Q: What does DFT-PBEsol give for ordered Cs2.5Rb0.5AuBr2 (No. 5)?
A: The static k value is 6.0.

Q: What does DD-RSH-CAM give for ScAl3N4 (Pm) (+1% biaxial strain in the (100) plane)?
A: The computed direct band gap is 5.306 eV.

Task: estimate the PET-OMat-S (machine-learned potential) result for Rb2CsKAg4Te4 (C2/m).
Answer: E_f -0.66 eV atom⁻¹

Task: estimate the DFT (r2SCAN) result for BaRaSe2 (No. 47) (superlattice with a 3 + 3 repeat).
Answer: static k value 12.5